Within HISS + one-dimensional multiphonon theory with HSE06 coupling, a nearest-neighbor Ti_Si–V_C pair in 4H-SiC [No. 186] (C_h–Si_k site pair, total magnetization 1 μ_B (q = -1) and 0 μ_B (q = -2)) (remark: depends on where the coupling is taken; such values missed their lab check badly, and real capture can be far faster) is found to have a direct multiphonon capture cross-section at 300 K (electron capture at charge -1) of 2.3e-19 cm².

Within HSE06 + one-dimensional multiphonon theory, the Ti_i defect in monoclinic HfO2 (M_tot = 0 μ_B at q = +2, M_tot = 1 μ_B at q = +1) (remark: the spin is unsure; a lower electronic state was found; other routes probably dominate; depends on where the coupling is taken; such values missed their lab check badly, and real capture can be far faster) is found to have a direct multiphonon capture cross-section at 300 K (electron capture at charge +2) of 6e-19 cm², a direct multiphonon capture cross-section at 150 K (electron capture at charge +2) of 6.2e-19 cm², a direct multiphonon capture cross-section at 450 K (electron capture at charge +2) of 7.8e-19 cm², a direct multiphonon capture coefficient at 300 K (electron capture at charge +2) of 5.7e-12 cm³/s and an activation energy of the capture cross-section near 300 K (electron capture at charge +2) of 0.01 eV.

The Sb_N defect in GaN (M_tot = 1 μ_B at q = +3, M_tot = 2 μ_B at q = +2) was studied in HSE06 + one-dimensional multiphonon theory (remark: the spin is unsure; a lower electronic state was found; one vibration describes it poorly; from an extrapolated curve; other routes probably dominate; such values missed their lab check badly, and real capture can be far faster), where its direct multiphonon capture cross-section at 300 K (electron capture at charge +3) equals 4.1e-17 cm², its direct multiphonon capture cross-section at 150 K (electron capture at charge +3) equals 1.3e-17 cm², its direct multiphonon capture cross-section at 450 K (electron capture at charge +3) equals 1.3e-16 cm², its direct multiphonon capture coefficient at 300 K (electron capture at charge +3) equals 1.1e-09 cm³/s and its activation energy of the capture cross-section near 300 K (electron capture at charge +3) equals 0.07 eV.

Within HSE06 + one-dimensional multiphonon theory, the As_N defect in beta-Si3N4 (nitrogen site having 3 silicon neighbours, mean distance 1.74 Å, excess of spin-up over spin-down worth 1 μB at charge +1 and 0 μB at charge 0, charge +1 relaxed to a metastable form) (remark: one charge is never the lowest (negative U); such values missed their lab check badly, and real capture can be far faster) is found to have a direct multiphonon capture cross-section at 300 K (hole capture at charge 0) of 4.6e-16 cm², a direct multiphonon capture cross-section at 150 K (hole capture at charge 0) of 7e-16 cm², a direct multiphonon capture cross-section at 450 K (hole capture at charge 0) of 3.4e-16 cm², a direct multiphonon capture coefficient at 300 K (hole capture at charge 0) of 5.3e-09 cm³/s and an activation energy of the capture cross-section near 300 K (hole capture at charge 0) of -0.02 eV.

Within r²SCAN + one-dimensional multiphonon theory with HSE06 coupling, the N_O defect in InGaZnO4 [No. 10] (ordered-cation cell, O site, neighbours 2 Ga + 2 Zn, d_avg = 1.99 Å, M = 2 μB (q = +1), M = 1 μB (q = 0), metastable at q = 0) (remark: one charge is never the lowest (negative U); from an extrapolated curve; such values missed their lab check badly, and real capture can be far faster) is found to have a direct multiphonon capture cross-section at 300 K (hole capture at charge 0) of 1.5e-16 cm².